We ran LDA+U on orthorhombic Bi₃FeO₇ [C222₁] (remark: not the ground state) and found that its net magnetization is 0.30 μB/atom.
We ran LDA on trigonal ReTe₂ (rhenium ditelluride) [P3̄m1] and found that its net magnetization is 0.33 μB/atom.
We ran AM05+SOC on γ′-tetracobalt nitride (-2% uniaxial strain along [001]) and found that its net magnetization is 1.22 μB/atom.
We ran HSE06 on cubic Ag₇Co [Fm3̄m] (remark: not the ground state) and found that its net magnetization is 0.26 μB/atom.
When monoclinic MnCuNaSe₂ [Cm] (+0.8% biaxial strain in the (001) plane) is calculated with HSE06, the net magnetization is 0.00 μB/atom.
When FeS6F2 [P-1] (spins alternating (100) planes) is calculated with MS0, the net magnetization is 0.00 μB/atom.
When tetragonal PtMnP [P4/nmm] is calculated with WC, the net magnetization is 0.68 μB/atom.
We ran PBEsol on Ir2Co7Ni [P3m1] and found that its net magnetization is 1.23 μB/atom.
We ran r²SCAN on tetragonal CoK₅SeO₂ [P4/mmm] and found that its net magnetization is 0.22 μB/atom.
We ran HSE06 on CrCoPt6 [P4mm] and found that its net magnetization is 0.00 μB/atom.
We ran LAK on tetragonal Al₅Ir₂Co₂Rh [P4/mmm] (on the lattice of RhCo2Ni2Al5) and found that its net magnetization is 0.07 μB/atom.
We ran TASK on tetragonal SnRh₂Np₂ [P4/mbm] and found that its net magnetization is 1.49 μB/atom.
We ran PBEsol+SOC on tetragonal Al₂MnV [P4/mmm] (-3% biaxial strain in the (001) plane) and found that its net magnetization is 0.65 μB/atom.
When tetragonal In₅Co₄Fe [P4/mmm] is calculated with TM (remark: doubtful), the net magnetization is 0.43 μB/atom.
We ran r²SCAN on Be5Fe [F-43m] (spins ferromagnetic) and found that its net magnetization is 0.30 μB/atom.
When tetragonal InAu₂Ti₃ [P4/mmm] (at 8 GPa) is calculated with HSE06 (remark: doubtful), the net magnetization is 0.45 μB/atom.